DFT results

According to r2SCAN on HSE06 geometries, a Sc dopant on a Si site (Sc_Si) in 3C-CSi (3C, charge state 0, S = 1/2, approx. C_3v symmetry) has a N↑ − N↓ summed over all C atoms of 0.86 electrons, a N↑ − N↓ summed over all Sc atoms of 0.11 electrons and a N↑ − N↓ summed over all Si atoms of 0.02 electrons.

According to r2SCAN on HSE06 geometries, substitutional Re (Re_C) in cubic diamond (C) (0 charge state, electron spin 1/2, approximately tetragonal (D_2d) center) has a N↑ − N↓ summed over all C atoms of 0.30 electrons and a N↑ − N↓ summed over all Re atoms of 0.70 electrons.